Formula & System & Theory & Remark & Result \\
\hline
Zr_Si near the o-phase Hf$_{0.5}$Zr$_{0.5}$O$_{2}$(100)/amorphous SiO$_{2}$ heterointerface & a-SiO$_{2}$ side, 5.9 Å from interface 1, site with 4 O nearest neighbors & HSE06 hybrid DFT & one site in one model & net spin magnetic moment in charge state 0 0.00 μ_B; distance from the Zr atom to its nearest bonded neighbor, O, in the 0 charge state 1.901 Å; IAO charge on the zirconium atom (q = 0) 1.75 e \\
Q³ α-cristobalite SiO$_{2}$(101) surface (4.9 SiOH nm⁻²) & band of the O-H stretch of OH bonded to Hf (the 3rd highest in wavenumber of 3 such; one mode per cell) at the reacting site before the step Hf-O-H* + SiH(NMe2)3 → Hf-O-SiH(NMe2)2* + HNMe2 (earlier: HfCl4 binds at O-H and loses Cl as HCl, then H2O replaces the grafted group's Cl with OH, releasing HCl (three times)), 1.6 nm² surface cell & r2SCAN+rVV10 & - & mean length of the bonds involved in the stretch 0.962 Å; Cartesian interatomic force constant along the bond 49.6 eV/Å² \\